formula	space group	case	theory	computed smallest direct gap [eV]
ordered GaAs0.4Sb0.6	No. 160	(11-20)-oriented surface, 8.5 Å film	PBE	0.880
calcium metatantalate	No. 136	(100)-oriented surface, 4.9 Å film	PBE	3.419
Al2NP	No. 156	(11-20)-oriented surface, 3.5 Å film	HSE06	3.689
LuGaO3	No. 161	(11-20)-oriented surface, 8.1 Å film	r2SCAN+D3(BJ)	3.097